At the DFT (r2SCAN) level, Ag3BS3 in C2/c shows an atomic volume of 19 Å3/atom. At the DFT (r2SCAN) level, SrY3In2 in Pmc21 shows an average Bader charge of Sr of 1.13 e, an average Bader charge of Y of 1.25 e and an average Bader charge of In of -2.44 e. At the DFT (r2SCAN) level, WRh2Pt6 in P4_2/mnm shows a d_NN(Rh–Pt) of 2.66 Å, a d_NN(W–Rh) of 2.69 Å and a d_NN(W–Pt) of 2.71 Å. At the DFT (r2SCAN) level, NiAsS in Pmn21 shows a resistivity–mean free path product along the worst axis of 24.9 ×10⁻¹⁶ Ω m² and a degree of spin polarization of the current of 29 %.